Calculated properties

Q: What does r2SCAN+rVV10//rev-vdW-DF2 give for TiCpCl3 adsorbed on Si-terminated TiSi(210) (axes b < c < a) (remark: the same calculation in rev-vdW-DF2 missed its lab check on binding energies)?
A: The Gibbs free energy change on adsorption (harmonic) at 200 °C and 10 Pa is -0.65 eV, the Gibbs free energy change on adsorption (harmonic) at 300 °C and 10 Pa is -0.36 eV and the Gibbs free energy change on adsorption (harmonic) at 400 °C and 10 Pa is -0.07 eV.